Computed values

1. aluminium antimonide, iron replacing aluminum: DD-RSH-CAM (remark: spin-orbit coupling matters here, and is left out; less sure for a partly filled d or f shell; this method missed its lab check) acceptor level (0/-) above E_v 0.26 eV, acceptor level (0/-) below E_c 1.53 eV
2. V_Sn in free-standing phosphorene-like (puckered) monolayer SnSe: r2SCAN+rVV10 with spin–orbit coupling (remark: an unsure charge correction; such values missed their lab check) transition level (2+/0) above E_v -0.34 eV, transition level (2+/0) below E_c 1.64 eV, (+2/0) charge transition level relative to the vacuum level -4.98 eV
3. monoclinic hafnium dioxide (space group P21/c, No. 14), copper interstitial defect, net spin 1 μB at charge +2 and 0 μB at charge +1: HSE06 double donor level (2+/+) above E_v 2.44 eV, double donor level (2+/+) below E_c 3.28 eV
4. interstitial Ru in amorphous LaAlO3, mean over cells' lowest sites: r²SCAN (remark: not checked against measurements; a learned potential made the glass) transition level (4+/3+) above E_v 0.87 eV, triple donor level (3+/2+) above E_v 1.52 eV, double donor level (2+/+) above E_v 2.19 eV, donor level (+/0) above E_v 2.76 eV, acceptor level (0/-) above E_v 3.21 eV
5. wurtzite BeO (space group P63mc), As on Be's site: HSE06 (remark: an unsure finite-size correction; the host's gap may be too narrow) transition level (3-/5-) above E_v 8.66 eV, transition level (3-/5-) below E_c 0.90 eV
6. Al on Se's site in free-standing monolayer 2H-MoSe2: HSE06 (remark: such values missed their lab check) donor level (+/0) above E_v 0.12 eV, donor level (+/0) below E_c 1.86 eV, (+1/0) charge transition level relative to the vacuum level -5.60 eV, acceptor level (0/-) above E_v 1.03 eV, acceptor level (0/-) below E_c 0.94 eV, (0/-1) charge transition level relative to the vacuum level -4.69 eV
7. 2H-tungsten disulphide (space group P63/mmc, No. 194), chlorine replacing sulfur: DD-RSH-CAM (remark: a charge may not be stable; this method missed its lab check) acceptor level (0/-) above E_v 1.57 eV, acceptor level (0/-) below E_c 0.05 eV
8. wurtzite AlN (space group P63mc), Cr on Al's site: HSE06 (remark: less sure for a partly filled d or f shell; the host's gap may be too narrow; this method missed its lab check) donor level (+/0) above E_v 2.49 eV, donor level (+/0) below E_c 3.11 eV, acceptor level (0/-) above E_v 3.57 eV, acceptor level (0/-) below E_c 2.02 eV, double acceptor level (-/2-) above E_v 5.09 eV, double acceptor level (-/2-) below E_c 0.51 eV